Computed values

According to PBEsol ΔSCF on r²SCAN geometries, a rhodium atom occupying a gallium lattice site (Rh<sub>Ga</sub>) in ZnGaInO<sub>4</sub> in P2/m (Ga and Zn ordered in rows, charge +2, atom: Zn with 5 O at 1.95 to 2.27 Å, 3.4 Å from the defect) (remark: such values missed their lab check, which had only other elements; less sure, as charge may have moved towards the hole) has a core-level Zn 2p binding-energy shift (relative to the perfect crystal) of 0.82 eV.